| Compound | Symmetry | Theory | Static dielectric constant |
|---|---|---|---|
| Bi2(SeO4)(TeO3)2 | No. 15 | r2SCAN meta-GGA | 17 |
| Ho2Cu(SO4)2(TeO3)2 | P-1 | r²SCAN and HSE06 | 9 |
| MnRh2Se4 | No. 227 | r²SCAN and HSE06 | 12 |
| Cs2CoS2 | Ibam | r²SCAN+rVV10 and HSE06 | 8 |
| Ag2CdSiTe4 | No. 121 | r²SCAN and r²SCAN+rVV10 | 12 |
| AgCuScF6 | No. 15 | r²SCAN and HSE06 | 7 |
| MgHgTe2 | R3m | r²SCAN and r²SCAN+rVV10 | 13 |
| mercury indium sulfide thiospinel | - | r2SCAN meta-GGA | 18 |